Computed values

compound  space group  method  remark  enthalpy of mixing ΔH$_{mix}$ from the P6/mmm end members ThAu$_{2}$ and ThCo$_{2}$ [meV atom⁻¹]
ThCoAu  P63/mmc  PET-OMat-S (machine-learned potential)  doubtful: the cell and its end members may not have kept one structure  158.7
AuCo$_{3}$Th$_{2}$  P$\bar{6}$m2  DFT-PBEsol  doubtful: the cell and its end members may not have kept one structure  142.5